DFT results

Compound & Symmetry & Theory & Result \\
\hline
CoCdSb4 & P21/c & DFT (PBE) & mean interatomic distance between cobalt and its 6 nearest neighbouring atoms 2.567 Å \\
Li$_{3}$InCo$_{2}$O$_{6}$ & C2/m & DFT (PBEsol) & mean interatomic distance between cobalt and its 6 nearest neighbouring atoms 1.945 Å; mean interatomic distance between indium and its 6 nearest neighbouring atoms 2.140 Å \\
CoNiCd2Sb8 & P-1 & DFT (PBE) & mean interatomic distance between cobalt and its 6 nearest neighbouring atoms 2.565 Å \\
ordered Na$_{0.5}$Li$_{0.5}$CoO$_{2}$ & C2/m & DFT (PBE) & mean interatomic distance between cobalt and its 6 nearest neighbouring atoms 1.945 Å \\